Calculated properties

| formula | symmetry | case | theory | work function [eV] |
|---|---|---|---|---|
| Sc4Pd2AuGa | R-3m | (10-10) surface, 4.0 Å film | MS1 | 3.23 |